We ran PBEsol on LiAlSi2O6 [C222, no. 21] and found that its computed E_gap is 4.9 eV. When the Zr2V3Ir (10-10) surface [P63/mmc, no. 194] (d_slab = 4.4 Å) is calculated with PBEsol+DMFT, the computed E_gap is 0.0 eV. We ran HSE06 on the AgInSn2 (110) surface [P4/mmm, no. 123] (d_slab = 7.0 Å) and found that its computed E_gap is 0.0 eV. When BaSeP2O8 [C2/m, no. 12] is calculated with optB88-vdW, the computed E_gap is 3.2 eV. We ran HSE06 on FeCo8 [C2/m] and found that its computed E_gap is 0.0 eV. We ran vdW-DF-C09 on Mn2GeBr6 [C2/m, no. 12] and found that its computed E_gap is 1.5 eV. When the Be2CdSe3 (010) surface [Fdd2, no. 43] (d_slab = 11.6 Å) is calculated with HSE06, the computed E_gap is 3.4 eV. When the Ba5Ga2Bi5 (110) surface [C2/m, no. 12] (d_slab = 13.4 Å) is calculated with r2SCAN, the computed E_gap is 0.0 eV. When the (110) surface of La3Cu2Zn [P4/mmm] (5.1 Å film) is calculated with HSE06, the computed E_gap is 0.0 eV. When the (100) surface of YInSe3 [P21/m] (13.9 Å film) is calculated with HSE06, the computed E_gap is 2.6 eV. We ran HSE06 on the Mg8SiSn3 (111) surface [Pm-3m, no. 221] (d_slab = 11.5 Å) and found that its computed E_gap is 0.6 eV. When the (100) surface of Ti2VO6 [Pnnm] (4.7 Å film) is calculated with HSE06, the computed E_gap is 2.2 eV. We ran HLE16 on the (010) surface of Ba2SiO4 [P21/m] (11.4 Å film) and found that its computed E_gap is 4.7 eV. When the (001) surface of AuCu2 [I41/amd] (17.2 Å film) is calculated with HSE06, the computed E_gap is 0.0 eV. We ran GAM on ZrSnPtSe3Te3 [Cm, no. 8] and found that its computed E_gap is 0.0 eV. When a (010) slab of LaNi2Zn5 (ca. 7 Å thick, in the ordered crystal's own setting, outermost Zn sites occupied by Mg) is calculated with HSE06, the computed E_gap is 0.0 eV. When the tantalum monoxide (110) surface [Pm-3m, no. 221] (d_slab = 12.8 Å) is calculated with HISS, the computed E_gap is 0.0 eV. When the Pt3Al2 (0001) surface [P63/mmc, no. 194] (d_slab = 6.5 Å) is calculated with HSE06, the computed E_gap is 0.0 eV. We ran HSE06 on the (001) surface of Mg2YGa4 [C2/c] (8.6 Å film) and found that its computed E_gap is 0.0 eV. When the (110) surface of Cs2NaCrF6 [Fm-3m] (6.1 Å film) is calculated with r2SCAN, the computed E_gap is 3.3 eV. We ran HISS on the (100) surface of CaMgIn [P4/nmm] (8.9 Å film) and found that its computed E_gap is 0.0 eV. When the PtPd4Cu4 (001) surface [I4/mmm, no. 139] (d_slab = 3.7 Å) is calculated with HSE06, the computed E_gap is 0.0 eV. We ran r2SCAN on the In2PAs (010) surface [Pmc21, no. 26] (d_slab = 21.9 Å) and found that its computed E_gap is 0.8 eV. We ran HSE06 on fergusonite lutetium tantalate [C2/c, no. 15] and found that its computed E_gap is 5.7 eV.